Simulation summary

PBE predicts that As3 In6 P1 Sb2 in P3m1 (biaxial ε∥ = -2.4%, (0001) plane) has a volume of 24.6 Å³ per atom.
WC predicts that cubic HgTe in F-43m has a bulk modulus of 42 GPa. Measurements on it find a bulk modulus of 43 GPa (zincblende).
LDA predicts that Y6ScGaN8 in C2/m has a volume of 13.1 Å³ per atom.
optB88-vdW predicts that ordered Zr₀.₂₅Hf₀.₇₅Si₀.₅Ge₀.₅ in Pmm2 has a density of states within about 0.2 eV of the Fermi level of 0.388 states/eV per atom.
LAK predicts that As1 Cl1 Hg2 in P3m1 (remark: doubtful) has a mean Fermi velocity of 3.193 10⁵ m/s.
PBE predicts that P1 Ta1 in P-6m2 has a volume of 15.9 Å³ per atom.
PBEsol gives Al1 Fe2 O9 Sb3 in Cmmm a density of 6.715 g/cm³, a mean distance to the nearest neighbour of 1.973 Å, a lattice constant a of 5.343 Å, a lattice constant b of 16.11 Å, a lattice constant c of 3.722 Å and a mean distance from the Sb site to its 12 nearest neighbours of 2.661 Å.
PBE+rVV10L predicts that Ga1 S6 Ti2 Tl1 in Pmm2 (biaxial ε∥ = -1.6%, (001) plane) has a computed smallest direct gap of 0.816 eV.
PET-OMAD-S (machine-learned potential) gives Cd3 Hg3 S5 Se1 in P3m1 an energy of formation of -0.40 eV per atom.
PBEsol gives ZrPtNi2Si4 in Pm (at 8 GPa) a lattice constant a of 4.687 Å, a lattice constant b of 3.618 Å, a lattice constant c of 6.260 Å, a density of 8.102 g/cm³ and a mean distance to the nearest neighbour of 2.346 Å.
PBE+D3(BJ) gives ordered PtS₀.₅Se₁.₅ in Cm a volume of 19.1 Å³ per atom.
GFN1-xTB (tight binding) gives ordered Hf₀.₂₅Ti₀.₇₅O₂ in Pm (biaxial ε∥ = -2%, (001) plane) (remark: doubtful: it relaxed to a cell whose proportions differ from the given one's by over 8%) a volume of 15.6 Å³ per atom.
MACE-MPA-0+D3(BJ) (machine-learned potential) predicts that Ga2 Mn1 O4 in Fd-3m has a volume of 11.1 Å³ per atom.
LDA predicts that CuAu-ordered GaSb₀.₅As₀.₅ has an energy of formation of -0.20 eV per atom.
LDA gives La1 O3 Y1 in P3m1 (biaxial ε∥ = -1.5%, (10-10) plane) a lowest optical phonon at the zone centre (negative if imaginary) of 127.5 cm⁻¹.
PET-OMAD-S (machine-learned potential) predicts that paraelectric LiNbO3 in R-3c (-1% biaxial strain in the (11-20) plane) has an energy relative to the unstrained cell of 2.010 meV/atom and a mean in-plane stress, positive in tension of -3.081 GPa.